First-principles data

| formula | symmetry | system | method | result |
|---|---|---|---|---|
| Cs5H3F2 | C2/m | +2.4% biaxial strain in the (001) plane | DFT (PBEsol) | energy relative to the unstrained cell 2.935 meV/atom; mean in-plane stress, positive in tension 0.664 GPa |
| H3SBr | R3m | -1.5% uniaxial strain parallel to [1-100] | rVV10 | energy relative to the unstrained cell 0.246 meV/atom; uniaxial stress, positive in tension -0.333 GPa |
| Mg2Cd3S5 | R3m | +1.5% biaxial strain in the (0001) plane, other dimensions held | MS1 | energy relative to the unstrained cell 3.993 meV/atom; mean in-plane stress, positive in tension 1.918 GPa |
| AgSn2 | Fm-3m | (111) in-plane biaxial strain of +1.6%, no out-of-plane cell relaxation | MS-B86bl | energy relative to the unstrained cell 4.316 meV/atom; mean in-plane stress, positive in tension 1.728 GPa |
| zinc blende CdTe | - | ε = +3% along [001], all other strain components zero | DFT-LDA | energy relative to the unstrained cell 5.530 meV/atom; uniaxial stress, positive in tension 1.740 GPa |
| ZrGeO4 | Cmmm | (010) in-plane biaxial strain of +1.6%, no out-of-plane cell relaxation | DFT-LDA | energy relative to the unstrained cell 11.52 meV/atom; mean in-plane stress, positive in tension 10.11 GPa |
| PbHfO3 | R3m | -1.5% (0001) biaxial strain | DFT (PBEsol) | energy relative to the unstrained cell 5.921 meV/atom; mean in-plane stress, positive in tension -4.404 GPa |
| MgHg2ZnSe4 | R3m | ε = +2.4% along [0001], all other strain components zero | SevenNet-0 (machine-learned potential) | energy relative to the unstrained cell 3.654 meV/atom; uniaxial stress, positive in tension 1.725 GPa |